PBE+D3(BJ) predicts that P substituting for Te (PTe) in ordered WSe<sub>1.5</sub>Te<sub>0.5</sub> [P3m1] (25% P substitution) (remark: doubtful: the moment doesn't fit the electron count, so bands are partly filled on this k-mesh) has a net spin moment of the cell of 0.685 μB and a largest spin moment on one atom of 0.076 μB.

DFT-PBEsol predicts that Cl substituting for S (ClS) (site 4 of 8) in ordered Cd<sub>0.375</sub>Zn<sub>0.625</sub>S [P3m1] (4.17% Cl substitution) (remark: doubtful) has a net spin moment of the cell of 0.473 μB and a largest spin moment on one atom of 0.016 μB.

LAK gives a neutral Al vacancy (site 6 of 9) in Al12As9SbP2 [Pm] (24-atom cell) (remark: doubtful: the moment doesn't fit the electron count, so bands are partly filled on this k-mesh) a net spin moment of the cell of 1.335 μB and a largest spin moment on one atom of 0.282 μB.

RPBE+D3 gives C substituting for N (CN) in Ca<sub>2</sub>NH [P-3m1] (1 out of 9) a net spin moment of the cell of 0.998 μB and a largest spin moment on one atom of 0.321 μB.

r2SCAN+D3(BJ) predicts that Bi substituting for Sn (BiSn) (site 3 of 3) in HfSn<sub>3</sub>S<sub>8</sub> [Cm] (1 out of 6) (remark: doubtful: the moment doesn't fit the electron count, so bands are partly filled on this k-mesh) has a net spin moment of the cell of 0.627 μB and a largest spin moment on one atom of 0.066 μB.

DFT-PBE gives a neutral As interstitial in In4AlP4As [Cm] (30-atom cell) (remark: doubtful: the moment doesn't fit the electron count, so bands are partly filled on this k-mesh) a net spin moment of the cell of 0.500 μB and a largest spin moment on one atom of 0.176 μB.

HSEsol predicts that Pt substituting for Au (PtAu) in Rb<sub>3</sub>Au<sub>3</sub>Sb<sub>2</sub> [R-3m] (1 out of 12) has a net spin moment of the cell of 1 μB and a largest spin moment on one atom of 0.267 μB.

DFT-PBE predicts that a neutral La-on-Nb antisite (site 2 of 2) in LaYNb2O8 [C2] (24-atom cell) has a net spin moment of the cell of 2 μB and a largest spin moment on one atom of 0.401 μB.

r2SCAN+rVV10 predicts that a neutral W vacancy (site 4 of 4) in W4S7Se [P3m1] (48-atom cell) (remark: doubtful: the moment doesn't fit the electron count, so bands are partly filled on this k-mesh) has a net spin moment of the cell of 0.536 μB and a largest spin moment on one atom of 0.097 μB.

DFT-PBE gives Se substituting for Cl (SeCl) in rocksalt KCl (1 out of 16) a net spin moment of the cell of 1 μB and a largest spin moment on one atom of 0.351 μB.

DFT-PBEsol gives Bi substituting for Ge (BiGe) (site 5 of 5) in ordered Si<sub>0.5</sub>Ge<sub>2.5</sub>N<sub>4</sub> [Pm] (1 out of 10) (remark: doubtful) a net spin moment of the cell of 0.157 μB and a largest spin moment on one atom of 0.026 μB.

PBE+D3(BJ) predicts that As substituting for S (AsS) in ordered GaSe<sub>0.75</sub>S<sub>0.25</sub> [P3m1] (1 out of 4) (remark: doubtful) has a net spin moment of the cell of 0.218 μB and a largest spin moment on one atom of 0.030 μB.

DFT-PBE gives Ti substituting for Y (TiY) in LaYO<sub>3</sub> [P3m1] (16.7% Ti doping, -1.2% biaxial strain in the (0001) plane) a net spin moment of the cell of 1.002 μB and a largest spin moment on one atom of 0.342 μB.

DFT-PBE gives a neutral vacant Ge site (VGe) in a sheet of GeSb<sub>2</sub>SeTe<sub>3</sub> (28 atoms per supercell) (remark: doubtful: the moment doesn't fit the electron count, so bands are partly filled on this k-mesh) a net spin moment of the cell of 1.111 μB and a largest spin moment on one atom of 0.201 μB.

DFT (LDA) gives a neutral As interstitial (As<sub>i</sub>) in cubic BAs (32 atoms per supercell) a net spin moment of the cell of 0.926 μB and a largest spin moment on one atom of 0.221 μB.

DFT-r2SCAN predicts that Fe substituting for Ti in Ba2SnTiO6 [Fm-3m] (1 in 4) has a net spin moment of the cell of 4 μB and a largest spin moment on one atom of 3.368 μB.

DFT-PBEsol gives a neutral Cu-on-Sc antisite (CuSc) in Cu<sub>2</sub>GaScO<sub>4</sub> [P-3m1] (32 atoms per supercell) (remark: doubtful) a net spin moment of the cell of 1.999 μB and a largest spin moment on one atom of 0.733 μB.

DFT-PBE gives Sb substituting for Zn (site 1 of 3) in BeZnO2 [P3m1] (1 in 12) (remark: doubtful) a net spin moment of the cell of 0.117 μB and a largest spin moment on one atom of 0.015 μB.

DFT-PBEsol gives a neutral In vacancy in MgInAlO4 [Imma] (28-atom cell) a net spin moment of the cell of 3 μB and a largest spin moment on one atom of 0.334 μB.

DFT-PBE gives N substituting for O (NO) (site 1 of 2) in LuIn<sub>2</sub>GaO<sub>6</sub> [R3] (1 out of 24) a net spin moment of the cell of 1 μB and a largest spin moment on one atom of 0.586 μB.

DFT-r2SCAN predicts that a neutral vacant Al site (VAl) (site 3 of 4) in InGa<sub>3</sub>Al<sub>2</sub>P<sub>2</sub>As<sub>4</sub> [P1] (24 atoms per supercell) (remark: doubtful: the moment doesn't fit the electron count, so bands are partly filled on this k-mesh) has a net spin moment of the cell of 0.749 μB and a largest spin moment on one atom of 0.143 μB.

PBE+D3(BJ) gives N substituting for O (NO) (site 1 of 9) in rhombohedral Ca<sub>3</sub>SiO<sub>5</sub> (1 out of 15) a net spin moment of the cell of 1 μB and a largest spin moment on one atom of 0.583 μB.

DFT-r2SCAN gives a neutral Y interstitial (Y<sub>i</sub>) in YTaO<sub>4</sub> [P2<sub>1</sub>] (24 atoms per supercell) a net spin moment of the cell of 1 μB and a largest spin moment on one atom of 0.204 μB.

r2SCAN+D3(BJ)-ATM predicts that C substituting for N (CN) (site 4 of 6) in In<sub>2</sub>GaAl<sub>3</sub>N<sub>6</sub> [P3m1] (1 out of 18) has a net spin moment of the cell of 1 μB and a largest spin moment on one atom of 0.399 μB.